Calculated properties

Compound, Symmetry, Case, Functional, Remark, "Equilibrium log₁₀[c_pair/(c1 c2)] in dilute solution at 100 °C (c1 and c2 for unpaired atoms, all concentrations per host atom)", "Equilibrium log₁₀[c_pair/(c1 c2)] in dilute solution at 400 °C (c1 and c2 for unpaired atoms, all concentrations per host atom)"
Rh, Fm-3m, "Al_Rh-H_i pair, 108 atoms in the defect-free supercell", DFT-r2SCAN, "not checked against measurements; only an order of magnitude, with no vibrational entropy", 1.9, 1.7
Cu, Fm-3m, "pair of substitutional molybdenum atoms on the Cu sublattice, 108 atoms in the defect-free supercell", DFT-r2SCAN, "not checked against measurements; the interaction reaches far, so further shells and periodic images may matter; only an order of magnitude, with no vibrational entropy", 16.1, 9.3
CuAl2, I4/mcm, "Mn_Cu-C_i pair, θ phase, 96-atom host supercell", PBEsol on rescaled r²SCAN geometries, "not checked against measurements; the functionals find different magnetic states; only an order of magnitude, with no vibrational entropy", 7.3, 4.5